Mo(CH₂CHCHCH₂)₃/CH₃CH(CH₃)OH process for Mo, Mo(CH₂CHCHCH₂)₃(g) + 3 CH₃CH(CH₃)OH(g) → Mo(s) + 3 CH₃C(CH₃)O(g) + 6 C₂H₄(g) by ωB97M(2) with measured sublimation enthalpies (remark: the same calculation in ωB97M-V missed its lab check) -> heat of reaction at 298 K (ΔH) 1.74 eV
low-density amorphous InGaZnO₄ (5.53 g/cm³), In atom (neighbours O at 2.07, 2.08, 2.09, 2.23, 2.27 and 2.49 Å; nearest metal Zn at 3.05 Å; 4.7 Å from the defect) at an O vacancy (charge +1; the missing O was bonded to 1 In, 1 Ga and 2 Zn; nearest metals Ga at 1.8 Å, Zn at 2.0 Å, In at 2.3 Å, Zn at 2.6 Å and Ga at 3.5 Å) by r2SCAN (remark: not checked against measurements; a learned potential made the glass; this method's Ga and In couplings were 30 to 70% too small in two measured radicals; the isotropic part lacks core polarization; this form is never the stable one in HSE06) -> ¹¹⁵In isotropic hyperfine coupling constant 103 MHz, principal hyperfine parameter Aii of ¹¹⁵In (smallest in magnitude) 101 MHz, ¹¹⁵In hyperfine coupling tensor principal component (intermediate in magnitude) 101 MHz, ¹¹⁵In A-tensor principal value (largest by absolute value) 108 MHz
amorphous SiO2 with 4.1 OH per nm², MoO2Cl2 adsorbed on a full inhibitor layer of ethanol (bound by EtOH + OH* → C2H5O* + H2O; 3.4 per nm²), less one molecule per cell,, 1.45 nm² cell by transition-state theory on rev-vdW-DF2//r2SCAN+rVV10 (remark: not checked against measurements; one patch of a glass that a learned potential made; the slab has a lower form; with estimated vibrations) -> log10 of the first-order rate constant for molecular desorption in s⁻¹ at 250 °C 12.1
OH-terminated amorphous HfO₂ (6.7 OH nm⁻²), tetrakis(dimethylamido)hafnium adsorbed on a full inhibitor layer of trimethoxy(phenyl)silane (bound by SiPh(OMe)3 + H* → SiC8H11O2* + CH4O; 2.5 per nm²), supercell area of 1.19 nm² by transition-state theory on HSE06-D3(BJ)//r2SCAN+rVV10 (remark: not checked against measurements; one patch of a glass that a learned potential made; with estimated vibrations) -> Arrhenius E_des for intact molecular desorption at 250 °C 0.76 eV, log10 of the first-order rate constant for molecular desorption in s⁻¹ at 150 °C 10.0, log10 of the first-order rate constant for molecular desorption in s⁻¹ at 250 °C 11.7, log10 of the first-order rate constant for molecular desorption in s⁻¹ at 350 °C 12.9
unsupported (11-20) slab of corundum-type α-Ga₂O₃ (space group R-3c) containing 5 cation layers, hkl relative to a 5.0 Å × 5.0 Å × 13.4 Å cell, unpassivated by LDA on r2SCAN+rVV10 geometries (remark: not checked against measurements) -> surface formation energy (mean of both faces) 1.8 J/m², energy relative to the bulk β (C2/m) phase 418.5 meV per cation, energy of the crystal that it was cut from relative to the bulk β (C2/m) phase -6.1 meV per cation, unsigned vacuum potential jump ΔV_vac between opposite faces 0.01 eV
formation of the GaCl(AsH₃)⁺/Cl⁻ ion pair in electron collisions with free GaCl₂(AsH₃) molecules by CCSD(T)//ωB97X-D3(BJ) (remark: not checked against measurements) -> thermochemical onset at 0 K 7.12 eV
diamond cubic Si (space group Fd-3m), interstitial Br, in the lowest form on its migration path by HSE06 (remark: a rival form or path lies close; the same calculation in r2SCAN missed its lab check) -> V_rel (q = +1, EF = VBM) 23.7 Å^3, trace of the relaxation volume tensor for q = +1, EF at the CBM 20.8 Å^3
hydroxylated ZrO₂(-111) in the monoclinic phase, with 4.5 bridging OH/nm², MoO2Cl2 adsorbed on a full inhibitor layer of bis(dimethylamino)dimethylsilane (bound by SiMe2(NMe2)2 + H* → SiC4H12N* + C2H7N; 2.3 per nm²), supercell area of 1.33 nm² by r2SCAN+rVV10 (remark: the reference layer relaxed to a lower form) -> d_min(Mo_molecule–H_inhibitor) 3.24 angstrom, height of the precursor Mo atom above the topmost heavy atom of the undisturbed layer 2.4 angstrom, total Bader charge of the adsorbed molecule -0.02 e
ZrO₂:Gd,Nb (12.5 and 12.5 cat%, respectively) in the monoclinic P21/c phase, fully relaxed, single Zr₂₄Gd₄Nb₄O₆₄ SQS by r2SCAN+rVV10 -> mean Born charge of gadolinium 4.01 e, mean Born charge of zirconium 5.35 e, mean Born charge of niobium 6.32 e, mean Born charge of oxygen -2.65 e
amorphous Si3N4, reaction Si-N + HCl → Si-Cl + H-N of one molecule with one Si-N bond, at one 1.65 Å bond picked as typical, with the attacked Si bonded to 4 N, and the leaving N to 2 Si at an angle of 129° to the bond by PBE0-D3(BJ) on r2SCAN+rVV10 geometries (remark: the same calculation in r2SCAN+rVV10 missed its lab check on reaction energies; a learned potential made the glass; other bonds change too; the molecule splits at another bond first; the attacked bond doesn't fully break) -> reaction energy ΔE referenced to the isolated molecule and the bare glass, negative if favorable 1.22 eV
reaction RuCp2* + H* → Ru(Cp)* + CpH* on Ru(10-11) by r2SCAN+rVV10//rev-vdW-DF2 (remark: this method puts whole depositions too far uphill) -> energy of reaction with all species adsorbed separately -2.52 eV
elementary step Ti(NH₂)Cl* → Ti(NH₂)* + Cl* at the N/Ti-terminated (100) surface of TiN by harmonic transition-state theory on optB88-vdW//rev-vdW-DF2 (remark: the same calculation in rev-vdW-DF2 missed its lab check on barriers) -> log10 k_fwd (s⁻¹) at 200 °C -4.2, log10 k_fwd (s⁻¹) at 300 °C -1.2, log10 k_fwd (s⁻¹) at 400 °C 0.9, log₁₀(k_−1/s⁻¹), reverse step, per site with θ = 1 for each reacting adsorbate, T = 300 °C 12.2
the gas-phase dissociative ionization e⁻ + Y(OH)2 → Y(OH)⁺ + OH + 2 e⁻ by r2SCAN-D4//ωB97X-D3(BJ) (remark: not checked against measurements) -> thermochemical onset at 0 K 11.06 eV
sapphire (aluminum oxide), diffusion of the C(O)-V(O) complex, path: the lowest for long-range travel, charge -2 by HSE06 (remark: a rival form or path lies close; not checked against measurements) -> volume of migration, defined as +∂Em/∂p 3.5 Å^3, strain derivative of the migration barrier for biaxial strain in the (001) plane (tensile positive) -78 meV/%, lowest (signed) strain coefficient of the migration energy among orientations, under uniaxial tension along [100] -66 meV/%, highest change in migration barrier per unit tensile strain over all orientations, uniaxial stress along [100] 10 meV/%